Calculated properties

We ran DD-RSH-CAM on a boron substitutional on germanium (B_Ge) in rutile GeO2 (remark: this charge state isn't settled) and found that its d_NN(B–O) at q = +3 is 1.41 Å, its boron displacement from the lattice site in the +3 charge state is 0.85 Å, its d_NN(B–O) at q = +2 is 1.44 Å, its boron displacement from the lattice site in the +2 charge state is 0.79 Å, its d_NN(B–O) at q = 0 is 1.40 Å and its boron displacement from the lattice site in the 0 charge state is 1.01 Å.